DFT results

HSE gives Fe substituting for Ru in RuI3 in P63/mcm (1 in 6) a net spin moment of the cell of 6 μB and a largest spin moment on one atom of 3.836 μB. DFT-LDA gives HfTiZr$_{2}$Co$_{2}$Si$_{4}$ in No. 21 (remark: doubtful: it includes the strain energy of another functional's geometry) a formation energy of -0.58 eV/atom. GGA-PBEsol gives Ca$_{5}$RhPd$_{4}$ in No. 123 a bulk modulus of 67 GPa. r²SCAN gives Cr substituting for Ag (site 1 of 2) in Ag3PS4 in Pmn21 (1 in 12) a substitution energy of -0.06 eV. GGA-PBEsol predicts that Ag$_{Li}$ (14-fold site) in Li$_{3}$MgAl$_{4}$ in No. 115 (sublattice concentration 1/12) has a density of states within about 0.4 eV of the Fermi level of 0.334 states/eV per atom. r²SCAN predicts that Zn$_{Ga}$ in chalcopyrite AGSe (sublattice concentration 1/10) has a substitution energy of 0.68 eV. GGA-PBEsol gives Cd$_{Al}$ (site 2 of 2) in VFe$_{4}$Al$_{3}$ in No. 123 (sublattice concentration 1/12) (remark: doubtful: the average over energy may be far from the value at the Fermi level itself, and can even change the other way) a spin polarisation near the Fermi level of -39.31 %. HISS predicts that Ba4As in Pm-3m has a density of states within about 0.4 eV of the Fermi level of 0.860 states/eV per atom, a shear modulus (Hill average) of 10.57 GPa, a Young's modulus (Hill average) of 26.33 GPa, an elastic constant C11 of 37.37 GPa, an elastic constant C12 of 7.18 GPa and an elastic constant C44 of 8.30 GPa. r²SCAN predicts that LaSc$_{5}$Rh$_{4}$ in No. 123 has a formation energy of -0.85 eV/atom. DFT-LDA predicts that V$_{Mo}^{×}$ in Ta$_{2}$MoN$_{3}$ in No. 187 (24-atom supercell) has a density of states within about 0.4 eV of the Fermi level of 0.327 states/eV per atom. r²SCAN gives Au16CdCu11Zn4 in C2/m a lattice constant a of 11.63 Å, a lattice constant b of 11.65 Å and a lattice constant c of 7.695 Å. BLYP gives an atomically thin sheet of VPt$_{3}$S$_{4}$Se$_{4}$ (remark: doubtful) an ionization energy of 5.01 eV. r2SCAN+rVV10 gives V$_{Bi}^{×}$ in MnPd$_{6}$Bi in No. 123 (relative to the pure elements, supercell of 32 atoms) (remark: doubtful: it includes the strain energy of another functional's geometry) a formation energy of 2.85 eV. r²SCAN predicts that ordered In$_{0.4}$Al$_{0.6}$P in No. 160 has a lattice constant a of 3.987 Å, a lattice constant c of 48.99 Å, a density of 3.437 g/cm³, a mean distance to the nearest neighbour of 2.410 Å and a shortest distance between two atoms of 2.353 Å. r²SCAN predicts that Be$_{2}$SiGePSbAs$_{2}$ in No. 1 has a mean distance from Si to its 4 nearest neighbours of 2.403 Å. rVV10 predicts that TiMoB$_{4}$ in No. 191 has a density of states within about 0.4 eV of the Fermi level of 0.359 states/eV per atom. DD-PBE0 predicts that a neutral S vacancy (site 2 of 2) in Sn3PS4F3 in R3 (33-atom cell) has a calculated widest gap near the Fermi level of 3.091 eV and a calculated gap between filled and empty levels of 3.091 eV. HSE predicts that Al$_{In}^{×}$ in In$_{2}$GaAl$_{4}$P$_{7}$ in No. 44 (relative to the pure elements, supercell of 28 atoms) (remark: doubtful: it includes the strain energy of another functional's geometry) has a formation energy of -0.84 eV. HISS predicts that ordered IrIn$_{0.2}$Ga$_{0.8}$(110) surface in No. 123 (t$_{film}$ = 8.5 Å) has a density of states within about 0.2 eV of the Fermi level of 0.293 states/eV per atom. r²SCAN predicts that Ti substituting for W in ZnWO4 in P2/c (1 in 4) has a net spin moment of the cell of 2 μB and a largest spin moment on one atom of 0.353 μB. r²SCAN predicts that a thin (100)-oriented layer of HfGeTe (thickness t ≈ 10 Å) has a calculated band gap of 0.00 eV. r2SCAN+D3(BJ)-ATM predicts that the (100) surface of Mg2CdZn2S5 in I-4m2 (7.8 Å film) has a calculated band gap of 2.86 eV. r²SCAN gives the (101) surface of VRh in P4/mmm (4.3 Å film) (remark: doubtful: the cells may differ in a second way, such as a distortion that only some of them made, so their differences needn't come from the stated change) a density of states within about 0.2 eV of the Fermi level of 1.637 states/eV per atom. HSE predicts that BaCaZnP$_{2}$(100) surface in No. 36 (t$_{film}$ = 8.3 Å) has an electron affinity of 2.29 eV.